Simulation summary

Si2GeO6 in C222; r²SCAN (remark: doubtful: it includes the strain energy of another functional's geometry); mixing enthalpy with respect to P6222 SiO2 and P6222 GeO2 3.434 meV/atom